monoclinic (P21/c) ZrO2 with Si on 3.12% of the cation sites and uncompensated vacancies on 1.56% of the O sites, stress-free, one quasi-random Zr31SiO63 cell | HSE06 on r2SCAN+rVV10 geometries (remark: not checked against measurements) | energy difference from the polar Pca2_1 phase, E − E(Pca2_1): -47.4 meV per formula unit
amorphous In-Ga-Zn oxide (In:Ga:Zn = 4:1:1), O atom (bonded to 4 In; 2.96 Å from the defect) at an O vacancy holding one H (charge +1; as H on metal; the missing O was bonded to 3 In and 1 Zn; nearest metals Zn at 1.9 Å, In at 2.1 Å, In at 2.2 Å, In at 2.4 Å and In at 3.6 Å) | DFT-r2SCAN (remark: not checked against measurements; a learned potential made the glass; without the cell's charged background, about 0.2 eV higher per unit of positive charge; with the core hole its sign may differ) | initial-state oxygen 1s core-electron binding energy minus its mean value in the film without defects: 0.23 eV | initial-state contribution to the O 1s binding energy shift, referenced to the same atom with no defect present: 0.17 eV
the reaction Ni(dmap)2* → Ni(CH3N(CH3)CHCH(CH3)O)(dmap)* + H* on Ni/Si-terminated NiSi(111), dmap: 1-dimethylamino-2-propoxide | harmonic transition-state theory on rev-vdW-DF2 (remark: this method missed its lab check on barriers; the surface itself rearranges; DFT didn't follow the whole path) | lg(k$_{fwd}$/s⁻¹) at 200 °C: -6.0 | lg(k$_{fwd}$/s⁻¹) at 300 °C: -2.7 | lg(k$_{fwd}$/s⁻¹) at 400 °C: -0.4 | log10 of the reverse rate coefficient in s⁻¹ per surface site at 300 °C, for unit coverages of the reacting species: -20.0 | log10 γ at 300 °C, γ = reaction probability per gas-surface collision: -0.1
the gas-phase dissociative ionization e⁻ + TiH2 → TiH⁺ + H + 2 e⁻ | CCSD(T)//ωB97X-D3(BJ) (remark: not checked against measurements) | thermochemical threshold at 0 K: 9.35 eV